Simulation summary

[TASK on r2SCAN geometries] In2O3:Br (Ia-3, 4.17% of O sites, [Br] = 1.9×10²¹ cm⁻³), periodically repeated neutral dopants, lattice constants fixed at the undoped r2SCAN values, no SOC (remark: not checked against measurements): Fermi level above the conduction band edge (undoped host with as many electrons in jellium) = 1.611 eV
[DFT-r2SCAN] MoP (P-6m2), vacancy-assisted Os migration, replacing phosphorus, with a phosphorus-site vacancy as its partner (remark: not checked against measurements; an upper bound; activation energies built on it missed their lab check): migration barrier (within the (001) plane) = 2.21 eV, upper bound on the migration barrier (in all three dimensions) = 3.29 eV, top of the highest hop in which the guest moves (above the lowest guest-vacancy pair) = 1.83 eV
[binary-encounter-Bethe (BEB) theory on G0W0 levels//ωB97X-D3(BJ)] gaseous Ru(PF3)4, name: tetrakis(trifluorophosphine)ruthenium (remark: not checked against measurements): total electron-impact ionization cross section at 10 eV = 0.317 Å², total electron-impact ionization cross section at 12 eV = 1.09 Å², total electron-impact ionization cross section at 15 eV = 2.50 Å², total electron-impact ionization cross section at 20 eV = 6.27 Å², total electron-impact ionization cross section at 30 eV = 15.0 Å², total electron-impact ionization cross section at 50 eV = 24.2 Å²
[ωB97X-D3(BJ)] protolytic elimination of CH4 from SiCl(CH3)(OH)2 + H2O to form SiCl(OH)3 in the gas phase: Si-O distance (new bond in the first product) = 1.62 Å, Si-O Mayer bond order (new bond in the first product) = 1.29, Hirshfeld charge on the Si in the first product = 0.52 e, H-C distance (new bond in the second product) = 1.10 Å, H-C Mayer bond order (new bond in the second product) = 1.00
[binary-encounter-Bethe (BEB) theory on G0W0 levels//ωB97X-D3(BJ)] gaseous SBr, name: sulfur monobromide (remark: not checked against measurements): total electron-impact ionization cross section at 10 eV = 0.0769 Å², total electron-impact ionization cross section at 12 eV = 0.563 Å², total electron-impact ionization cross section at 15 eV = 1.81 Å², total electron-impact ionization cross section at 20 eV = 3.86 Å², total electron-impact ionization cross section at 30 eV = 6.34 Å², total electron-impact ionization cross section at 50 eV = 7.96 Å²
[r2SCAN on r2SCAN+rVV10 geometries] amorphous Al2O3 surface with OH at an areal density of 7.2 nm⁻², O atom (bonded to C and Hf, and to Al of the surface) of intact adsorbed Hf(MeCp)2Me(OMe), at a coverage of 0.45/nm² (remark: one small patch, and a learned potential made the glass; the surface is metastable, as it has a lower form; a bond of the surface opens): Bader charge of O (ground state) = -1.33 e, Bader charge of O (with the core hole, counting its charge) = -0.77 e, adsorbate's gain of Bader electrons with the core hole (which overstates the charge transfer) = 0.10
[DD-PBE0 on HSE06 geometries] diamond (C), Os substitutional (Os(C)), charge -1, spin 1/2, about C3v symmetry, nucleus: C with 4 C at 1.54 to 1.56 Å, 3.08 Å from the atom with the most spin, mean of 3 alike: isotropic ¹³C hyperfine coupling a = 13.8 MHz, axial ¹³C hyperfine coupling b (A∥ = a + 2b) = 0.53 MHz, net spin on the atom (in its Voronoi cell) = 0.006 electrons
[DFT-HSE06] β-SiC, Fe substituting for Si (Fe(Si)), spin-polarized, total moment 2 μB at charge state +2 and 1 μB at charge state +1 (remark: the spin is unsure): transition level above valence band (+2/+1) = 0.14 eV, transition level below conduction band (+2/+1) = 2.09 eV